DFT results

Calculations on the Σ17 (410)[001] symmetric tilt grain boundary in bcc W with r2SCAN meta-GGA yield a closest W-W approach of 2.58 Å.